Formula, Case, Functional, Remark, Result
adsorbed SiF2 on bare Ir(111), "coverage 0.98 per nm², intact", r2SCAN+rVV10, this method missed its lab check, adsorption energy (negative if bound) -3.67 eV
Sn(NMe2)4 adsorbed on α-cristobalite SiO2(101) with 4.9 Si-CH3 per nm², "coverage 0.61 per nm², intact", ωB97M-V//r2SCAN+rVV10, "not checked against measurements; at best metastable, as a reacted form is lower in r2SCAN+rVV10", adsorption energy (negative if bound) -0.69 eV
In(NMe2)3 adsorbed on bare β-Ga2O3(010), "coverage 0.73 per nm², intact", r2SCAN+rVV10, "not checked against measurements; counts from the monomer, though the vapour can be largely dimers; the surface is metastable, as it has a lower form", adsorption energy (negative if bound) -6.06 eV
O3 on Ge(100)-(2×1) bearing an OH–H pair on every dimer in the same-side (non-alternating) arrangement along the row, "coverage 0.78 per nm², intact", r2SCAN+rVV10, "not checked against measurements; at best metastable, as a reacted form is lower in r2SCAN+rVV10; a bond of the surface opens", adsorption energy (negative if bound) -1.34 eV
"CH3F(ads) on a-Al2O3, OH site density 7.2 /nm²", "coverage 0.90 per nm², intact", RPBE-D3//r2SCAN+rVV10, "not checked against measurements; one small patch, and a learned potential made the glass; the surface is metastable, as it has a lower form", adsorption energy (negative if bound) -0.45 eV
Hf(OMe)4 adsorbed on bare α-MoO3(010), "coverage 0.77 per nm², intact", rev-vdW-DF2//r2SCAN+rVV10, "not checked against measurements; counts from the monomer, though the vapour can be largely dimers", adsorption energy (negative if bound) -0.33 eV
HBr adsorbed on amorphous HfO2 with 6.7 F per nm², "coverage 0.84 per nm², intact", r2SCAN+rVV10, "not checked against measurements; one small patch, and a learned potential made the glass; the surface is metastable, as it has a lower form; at best metastable, as a reacted form is lower in r2SCAN+rVV10; a bond of the surface opens", adsorption energy (negative if bound) -0.65 eV
"OH adsorbed on hydroxylated anatase TiO2(001), with 4.7 terminal OH per nm²", "coverage 0.78 per nm², intact", RPBE-D3//r2SCAN+rVV10, not checked against measurements; the real surface's reconstruction is left out, adsorption energy (negative if bound) -0.73 eV
NiCp2 adsorbed on Ni(111), -, rev-vdW-DF2, this method missed its lab check, "adsorption energy E_ads (negative = bound) -1.74 eV; energy of formation from Ni(s), CH4(g) and H2(g) 11.17 eV"
"Ti(OiPr)4 adsorbed on Mo(110), with half a layer of O in threefold hollows (2×1)", "coverage 0.55 per nm², intact", r2SCAN+rVV10, "not checked against measurements; at best metastable, as a reacted form is lower in r2SCAN+rVV10", adsorption energy (negative if bound) -2.62 eV
Al(dmap)(CH3)2 adsorbed on Cu(111), dmap: 1-dimethylamino-2-propoxide, rev-vdW-DF2, this method missed its lab check, "adsorption energy E_ads (negative = bound) -0.95 eV; formation energy relative to Al(s), CH4(g), H2O(g), NH3(g) and H2(g) 3.26 eV"
adsorbed AlHBr2 on the Al-terminated γ-TiAl(110) surface, -, optB88-vdW//rev-vdW-DF2, the same calculation in rev-vdW-DF2 missed its lab check, "adsorption energy E_ads (negative = bound) -2.07 eV; energy of formation from Al(s), HBr(g) and H2(g) -3.95 eV"
AlMe2Cl adsorbed on bare monoclinic ZrO2(001), "coverage 0.93 per nm², intact", rev-vdW-DF2//r2SCAN+rVV10, "not checked against measurements; counts from the monomer, though the vapour can be largely dimers; the surface is metastable, as it has a lower form; at best metastable, as a reacted form is lower in r2SCAN+rVV10; a bond of the surface opens", adsorption energy (negative if bound) -2.79 eV
H2/TiN(100) adsorption system with a bare substrate, "coverage 0.86 per nm², intact", rev-vdW-DF2, the same calculation in r2SCAN+rVV10 missed its lab check, adsorption energy (negative if bound) -0.12 eV
atomic iodine adsorbed on Si-terminated Mo3Si(110), -, r2SCAN+rVV10//rev-vdW-DF2, the same calculation in rev-vdW-DF2 missed its lab check, adsorption energy E_ads (negative = bound) -2.55 eV; formation energy referenced to gas-phase HI and H2 -1.46 eV
"SiH(NMe2)3 adsorbed on Si0.5Ge0.5(100)-(2×1), with one H on each dimer atom", "coverage 0.82 per nm², intact", ωB97M-V//r2SCAN+rVV10, not checked against measurements; one random arrangement of the alloy, adsorption energy (negative if bound) -0.73 eV
acetic acid adsorbed on a free monolayer of MoS2, "coverage 0.72 per nm², intact", rev-vdW-DF2//r2SCAN+rVV10, not checked against measurements, adsorption energy (negative if bound) -0.29 eV
"RuCp2 adsorbed on GaN(0001), with OH on three in four of the top Ga atoms and H2O on the rest", "coverage 0.95 per nm², intact", r2SCAN+rVV10, "not checked against measurements; the slab has an unscreened polarization field; the surface is metastable, as it has a lower form", adsorption energy (negative if bound) -0.58 eV
SiF4 adsorbate on the Si/Ti-terminated Ti5Si3(0001) facet, -, optB88-vdW//rev-vdW-DF2, the same calculation in rev-vdW-DF2 missed its lab check; the program warned about an electronic state, "adsorption energy E_ads (negative = bound) -1.49 eV; formation energy referenced to gas-phase HF, SiH4 and H2 -6.84 eV"
PF3 adsorbed on Ru(0001) precovered with 3.8 N per nm², 1.59 nm² cell, RPBE//rev-vdW-DF2, the same calculation in rev-vdW-DF2 missed its lab check on clean surfaces, adsorption energy E_ads (negative = bound) -0.97 eV
"AlMe2Cl adsorbed on AlN(0001), with three F for every four top Al atoms", "coverage 1.00 per nm², intact", r2SCAN+rVV10, "not checked against measurements; the slab has an unscreened polarization field; counts from the monomer, though the vapour can be largely dimers; at best metastable, as a reacted form is lower in r2SCAN+rVV10; a bond of the surface opens", adsorption energy (negative if bound) -3.38 eV
P(CH3)3 adsorbed on Al-terminated theta-CuAl2(001), -, rev-vdW-DF2, this method missed its lab check, "adsorption energy E_ads (negative = bound) -1.19 eV; formation energy referenced to gas-phase CH4, PH3 and H2 0.16 eV"
"HNMe2 adsorbed on hydroxylated wurtzite ZnO(0001), with 5.6 bridging OH per nm²", "coverage 0.92 per nm², intact", r2SCAN+rVV10, not checked against measurements; the slab has an unscreened polarization field; a bond of the surface opens, adsorption energy (negative if bound) -1.13 eV
H2 on Si(100)-(2×1) bearing an OH–H pair on every dimer in the same-side (non-alternating) arrangement along the row, "coverage 0.85 per nm², intact", RPBE-D3//r2SCAN+rVV10, not checked against measurements, adsorption energy (negative if bound) -0.09 eV